Calculated properties

crystal	space group	case	method	remark	result
Ga2SeS	R3m	+3.38% shear strain between [1-100] and [0001]	PBE+D3(BJ)	doubtful	static relative permittivity 9.7
Rh3NdC	Pm-3m	-0.75% biaxial strain in the (001) plane	PBEsol	-	atomic volume 14.4 Å3/atom
Li4AsH	I41/a	-	PBE	-	harmonic mean of the directional hole effective masses 0.983 m_e
TiZr3O8	C222	-	PBEsol	-	mass density 4.610 g/cc; ⟨dNN⟩ 2.008 Å; cell length a 5.568 Å; b 10.43 Å; length of lattice vector c 5.577 Å; average of the 6 shortest interatomic distances from the Zr site 2.086 Å